With HSE06-D3(BJ)//r2SCAN+rVV10 with a CCSD(T) cluster correction, we obtain for the etch step (*C)3Si• + CF4(g) → (*C)3SiF + CF3(g) (the dangling bond taking F from CF4) on H-covered 4H-SiC(0001) with one adatom bound to each topmost Si (0.98 nm² cell) (remark: not checked against measurements; on the hexagonally stacked one of this polytype's two terraces) an adsorption energy before reaction (negative if bound) of -0.12 eV, a reaction energy (from the separated reactants to the separated products) of -1.16 eV, a reaction energy (from the separated reactants to the adsorbed products, before desorption) of -1.31 eV and a desorption energy of the gaseous product of 0.15 eV.
Calculations on the etch step (*Si)3Si(CH3) + HCl(g) → (*Si)2SiCl(CH3) + *SiH (HCl breaking the Si-Si back bond) on H-covered Si(111) with one adatom bound to each topmost Si (1.15 nm² cell) with RPBE//r2SCAN+rVV10 (remark: not checked against measurements) yield an adsorption energy before reaction (negative if bound) of 0.03 eV and a reaction energy (from the separated reactants to the product) of 0.88 eV.
With rev-vdW-DF2//r2SCAN+rVV10, we obtain for the reaction Zn-O-H* + InMe3 → Zn-O-InMe2* + CH4 (next cycle's ligand exchange; following O-H* + ZnMe2 → O-ZnMe* + CH4 and then O-ZnMe* + H2O → O-Zn(OH)* + CH4; the grafted Zn is bonded to one O and one OH of the surface) on hydroxylated α-cristobalite SiO2(101) (single silanols, 4.9 OH/nm²) (1.63 nm² cell) (remark: not checked against measurements) an adsorption energy before reaction (negative if bound) of -0.85 eV.
With rev-vdW-DF2//r2SCAN+rVV10, we obtain for the etch step *GaBr + HBr(g) → *GaBr-Br + H (on 1 N), where Br is shared with Ga (HBr splitting its H-Br bond; once the site has reacted with 1 HBr) on bare (10-10) surface of GaN (0.99 nm² cell) (remark: not checked against measurements) an adsorption energy before reaction (negative if bound) of -0.75 eV.